PBEsol gives InAlN2 (space group P3m1) (-1% biaxial strain in the (0001) plane) a lowest optical-branch frequency at the BZ center (negative for an imaginary mode) of 139.3 cm-1.
PBE gives Li2O6SbTa (space group P4/m, No. 83) (at 3 GPa) an a of 5.374 Å, a unit-cell parameter c of 3.926 Å, a crystal density of 6.043 g cm⁻³, a nearest-neighbor distance averaged over all atoms of 2.053 Å, a shortest center-to-vertex distance in the O coordination polyhedron of 1.963 Å and a longest O–X distance (X = first-shell neighbor) of 1.983 Å.